Computed values

We ran sX-LDA on the (100) surface of ErSF [P4/nmm] (3.7 Å film) (remark: not the ground state) and found that its magnetic moment is 1.00 Bohr magnetons per atom.